DFT results

L12 TiZn₃ (Pm3̄m); WC; density of electronic states g(E) within roughly 0.2 eV on either side of the Fermi level 0.777 states/eV per atom; average band velocity magnitude at EF 3.673 10⁵ m/s; Hill-averaged shear modulus GH 50.25 GPa; VRH-averaged elastic modulus E 131.9 GPa; elastic stiffness coefficient c11 147.4 GPa; elastic stiffness coefficient c12 102.2 GPa
B2 ScAl; LDA; density of electronic states g(E) within roughly 0.2 eV on either side of the Fermi level 0.395 states/eV per atom; average band velocity magnitude at EF 4.325 10⁵ m/s
Ta₂W₃ (Fmmm); rev-vdW-DF2; density of electronic states g(E) within roughly 0.2 eV on either side of the Fermi level 0.556 states/eV per atom
MgAuGa (P-62m), -2% biaxial strain in the (11-20) plane; LDA; density of electronic states g(E) within roughly 0.2 eV on either side of the Fermi level 0.285 states/eV per atom
RuNi (P4/mmm), uniaxial strain ε = -1.5% along [100]; WC; density of electronic states g(E) within roughly 0.2 eV on either side of the Fermi level 1.349 states/eV per atom; average band velocity magnitude at EF 3.713 10⁵ m/s
KSbO₂S (P4mm), under +4.5% shear between [001] and [110]; PBE (remark: doubtful); density of electronic states g(E) within roughly 0.2 eV on either side of the Fermi level 0.298 states/eV per atom
PtIrGeSi (Pmn2₁), uniaxial strain ε = +2% along [010]; LDA (VWN); density of electronic states g(E) within roughly 0.2 eV on either side of the Fermi level 0.184 states/eV per atom
Ta₂W₂CN (P2/m), uniaxially strained by +1.5% along [100], zero transverse strain; r²SCAN; density of electronic states g(E) within roughly 0.2 eV on either side of the Fermi level 0.438 states/eV per atom; E_strained − E_unstrained 3.775 meV/atom; uniaxial stress (+ tensile, − compressive) 6.541 GPa